DFT results

## Sr2CdTeO6 (P21/c), holes
r²SCAN with spin–orbit coupling results
Seebeck coefficient α for a doping density of 1e+18/cm³ at 600 K: 809 μV K⁻¹
Seebeck coefficient α for a doping density of 1e+19/cm³ at 600 K: 611 μV K⁻¹
Seebeck coefficient α for a doping density of 1e+20/cm³ at 600 K: 413 μV K⁻¹
Seebeck coefficient α for a doping density of 1e+21/cm³ at 600 K: 221 μV K⁻¹

## AgAl(SO4)2 (C2/m, no. 12), electrons in the conduction band
r²SCAN with spin–orbit coupling results
Seebeck coefficient α for a doping density of 1e+18/cm³ at 600 K: -522 μV K⁻¹
Seebeck coefficient α for a doping density of 1e+19/cm³ at 600 K: -326 μV K⁻¹
Seebeck coefficient α for a doping density of 1e+20/cm³ at 600 K: -146 μV K⁻¹
Seebeck coefficient α for a doping density of 1e+21/cm³ at 600 K: -37 μV K⁻¹

## potassium enneahydridorhenate (P-62m, no. 189), electrons in the conduction band
HSE06 with spin–orbit coupling results
Seebeck coefficient α for a doping density of 1e+18/cm³ at 600 K: -804 μV K⁻¹
Seebeck coefficient α for a doping density of 1e+19/cm³ at 600 K: -606 μV K⁻¹
Seebeck coefficient α for a doping density of 1e+20/cm³ at 600 K: -407 μV K⁻¹
Seebeck coefficient α for a doping density of 1e+21/cm³ at 600 K: -205 μV K⁻¹

## molybdenum sulfoselenide (P-3m1, no. 164), electrons in the conduction band
HSE06 with spin–orbit coupling results
Seebeck coefficient α for a doping density of 1e+18/cm³ at 600 K: -733 μV K⁻¹
Seebeck coefficient α for a doping density of 1e+19/cm³ at 600 K: -535 μV K⁻¹
Seebeck coefficient α for a doping density of 1e+20/cm³ at 600 K: -338 μV K⁻¹
Seebeck coefficient α for a doping density of 1e+21/cm³ at 600 K: -151 μV K⁻¹

## KNa2AuO2 (Pnnm, no. 58), electrons in the conduction band
r²SCAN with spin–orbit coupling results
Seebeck coefficient α for a doping density of 1e+18/cm³ at 600 K: -721 μV K⁻¹
Seebeck coefficient α for a doping density of 1e+19/cm³ at 600 K: -523 μV K⁻¹
Seebeck coefficient α for a doping density of 1e+20/cm³ at 600 K: -326 μV K⁻¹
Seebeck coefficient α for a doping density of 1e+21/cm³ at 600 K: -144 μV K⁻¹

## monoclinic hafnium(IV) oxide, hole transport
r²SCAN with spin–orbit coupling results
Seebeck coefficient α for a doping density of 1e+18/cm³ at 600 K: 754 μV K⁻¹
Seebeck coefficient α for a doping density of 1e+19/cm³ at 600 K: 556 μV K⁻¹
Seebeck coefficient α for a doping density of 1e+20/cm³ at 600 K: 358 μV K⁻¹
Seebeck coefficient α for a doping density of 1e+21/cm³ at 600 K: 163 μV K⁻¹

## CaLu2O4 (Pnma, no. 62), electrons in the conduction band
r²SCAN with spin–orbit coupling results
Seebeck coefficient α for a doping density of 1e+18/cm³ at 600 K: -565 μV K⁻¹
Seebeck coefficient α for a doping density of 1e+19/cm³ at 600 K: -368 μV K⁻¹
Seebeck coefficient α for a doping density of 1e+20/cm³ at 600 K: -181 μV K⁻¹
Seebeck coefficient α for a doping density of 1e+21/cm³ at 600 K: -49 μV K⁻¹

## NdSF (P4/nmm, no. 129), electrons in the conduction band
hybrid DFT (HSE06) results
Seebeck coefficient α for a doping density of 1e+18/cm³ at 600 K: -472 μV K⁻¹
Seebeck coefficient α for a doping density of 1e+19/cm³ at 600 K: -277 μV K⁻¹
Seebeck coefficient α for a doping density of 1e+20/cm³ at 600 K: -108 μV K⁻¹